Calculated properties

KRuO$_3$ in R$\bar{3}$ by HSE06 => formation enthalpy -1.23 eV atom⁻¹
Zn$_3$Ni$_2$Al$_3$S$_8$ in P$\bar{4}$ by r²SCAN => formation enthalpy -0.89 eV atom⁻¹
SnSiS3 in C2/m by rev-vdW-DF2 => formation enthalpy -0.55 eV atom⁻¹
CaY$_2$HfSe$_6$ in C2 by r²SCAN => formation enthalpy -2.02 eV atom⁻¹
IrWSe$_5$ in P$\bar{3}$m1 by r2SCAN+rVV10 => formation enthalpy -0.13 eV atom⁻¹
CrTi$_2$O$_6$ in I4$_1$md by r2SCAN+U => formation enthalpy -2.85 eV atom⁻¹
Rb$_4$Ti$_2$NH$_2$OF$_{15}$ in P1 by r²SCAN => formation enthalpy -2.86 eV atom⁻¹
Ba$_3$H$_5$ in P6$_3$/mcm, spin polarisation off by r²SCAN => formation enthalpy -0.56 eV atom⁻¹
GaF in P4/nmm, no spin by HSE06 => formation enthalpy -1.57 eV atom⁻¹
VPt$_2$Al$_3$ in C2/m by r²SCAN => formation enthalpy -0.88 eV atom⁻¹
Cu2ZnMn3O8 in P4332 by HSE06+D3 => formation enthalpy -1.39 eV atom⁻¹
Sn$_2$BiF in P$\bar{6}$2c by r2SCAN+rVV10 => formation enthalpy -0.75 eV atom⁻¹
MnFeSi$_5$ in P$\bar{1}$ by r²SCAN => formation enthalpy -0.15 eV atom⁻¹
NiCu$_4$P$_2$ in Cmcm by r2SCAN+rVV10 => formation enthalpy -0.17 eV atom⁻¹
TcNi$_2$B$_2$ in C2/m by r²SCAN => formation enthalpy -0.32 eV atom⁻¹
Ag$_3$CuTeSe in I2$_1$3 by HSE06+D3 => formation enthalpy -0.10 eV atom⁻¹
Th$_2$FeRuC$_2$H$_2$ in Pmmm by r²SCAN => formation enthalpy -0.38 eV atom⁻¹
PdHf$_2$O$_6$ in Pca2$_1$ by r2SCAN+rVV10 => formation enthalpy -2.71 eV atom⁻¹
Sr$_3$ZnCoO$_6$ in R$\bar{3}$c by r2SCAN+U => formation enthalpy -2.34 eV atom⁻¹
MgMnO$_2$ in I4$_1$/amd by r2SCAN+U => formation enthalpy -2.48 eV atom⁻¹
Ca2LaAgFe4O12 in R32 by r²SCAN => formation enthalpy -2.04 eV atom⁻¹
NiAl$_2$O$_4$ (nickel aluminate) in R$\bar{3}$m by r2SCAN+U+rVV10 => formation enthalpy -2.59 eV atom⁻¹; vs observed: NiAl2O4 (Fd-3m): formation enthalpy = -1915.9 kJ/mol, or -2.8367 eV/atom (298 K)
Zr$_2$MoO$_7$ in P4/mbm by r2SCAN+rVV10 => formation enthalpy -2.86 eV atom⁻¹
Co$_3$TiS$_5$ in P$\bar{3}$m1 by r2SCAN+rVV10 => formation enthalpy -0.83 eV atom⁻¹
Ba2CrRuO6 in R-3m by r²SCAN => formation enthalpy -2.41 eV atom⁻¹
LaTiSbS$_6$ in P$\bar{1}$ by r2SCAN+rVV10 => formation enthalpy -1.22 eV atom⁻¹
CaB$_2$H$_8$ in C2 by r²SCAN => formation enthalpy -0.26 eV atom⁻¹
TcCCl7 in P-1 by r2SCAN+rVV10 => formation enthalpy -0.70 eV atom⁻¹
FeVS$_3$ in R3c by r²SCAN => formation enthalpy -0.82 eV atom⁻¹
Sn$_3$Ge$_5$ in Aem2 by r²SCAN => formation enthalpy 0.03 eV atom⁻¹
Rb$_2$AgO(NO$_3$) in P2$_1$ by r²SCAN => formation enthalpy -0.92 eV atom⁻¹
NiSi$_2$O$_5$ in P1 by r2SCAN+U => formation enthalpy -2.60 eV atom⁻¹